DFT results

- bare Ru(0001), surface Ru atom (bonded to 9 Ru, and to N of the adsorbate; 0.1 Å above the adsorbate-free surface's top heavy atom; one of 3 alike) beside intact adsorbed SiH(NMe2)3, coverage 0.99 per nm²: PBEsol ΔSCF on r²SCAN+rVV10 geometries (remark: its lab check passed, but had no case like this; at best metastable, as a reacted form is lower) Fermi-referenced Ru 3d5/2 XPS binding energy calibrated to a single measured peak 279.85 eV, EB(Ru 3d5/2) − EB(substrate Ru 3d5/2) -0.15 eV